formula  space group  system  theory  remark  result
orthorhombic NbV3O8  Pmmm  [100]–[010] shear strain: +4.5%  PBE  -  DOS near E_F (about ±0.4 eV) 0.524 states/eV per atom; DOS spin polarization near E_F 86.33 %; largest local magnetic moment (spin contribution) 1.277 Bohr magnetons
monoclinic BaSb2Co2O7  C2  -  r2SCAN  -  magnetization M 0.00 μB/atom
tetragonal Li2MnCoAs2  P-4m2  +2.4% biaxial strain parallel to (001)  PBE  doubtful  unit-cell parameter a 3.908 Å; length of lattice vector c 6.155 Å; crystal density 4.904 g/cc; mean NN distance 2.505 Å; shortest bond length from Co to its first coordination sphere 2.417 Å; maximum first-shell bond length around cobalt 2.834 Å
B2NP  P-6m2  -  r²SCAN+D3(BJ)  -  calculated electronic band gap 0.56 eV
AuCuSn2  P3m1  -1.2% biaxial strain in the (0001) plane  r2SCAN  -  DOS near E_F (about ±0.4 eV) 0.313 states/eV per atom; strain energy per atom 3.559 meV atom⁻¹; mean in-plane stress σ_∥ (positive = tensile) -2.099 GPa
cubic AuAgCd2  Fm-3m  with the lattice vectors of AuAgZn2  optB88-vdW  -  bulk modulus B 217 GPa
monoclinic SrZnVF7  C2  -  r2SCAN  -  magnetization M 0.20 μB/atom
Co3Ni4Cu3  P3m1  +2% biaxial strain in the (0001) plane, other dimensions held  MACE-MPA-0 (machine-learned potential)  -  strain energy per atom 11.23 meV atom⁻¹; mean in-plane stress σ_∥ (positive = tensile) 7.564 GPa
rhombohedral Ta3Mn3Al2  R3m  -  rSCAN  -  DOS near E_F (about ±0.2 eV) 0.591 states/eV per atom; DOS spin polarization near E_F 28.34 %; largest local magnetic moment (spin contribution) 2.909 Bohr magnetons
tetragonal Ti4Nb3Al9  P4/mmm  (001) biaxial strain, ε_∥ = -3%, ε_⊥ = 0  revTPSS  -  DOS near E_F (about ±0.4 eV) 0.597 states/eV per atom; mean in-plane stress σ_∥ (positive = tensile) -10.54 GPa
tetragonal Nd2CuS4  I4/mmm  -  SevenNet-0 (machine-learned potential)  -  V/N 21.3 A^3/atom
theta-Al2O3  -  +3% biaxial strain parallel to (001)  rigid-ion Morse (force field)  -  strain energy per atom 18.27 meV atom⁻¹; mean in-plane stress σ_∥ (positive = tensile) 11.03 GPa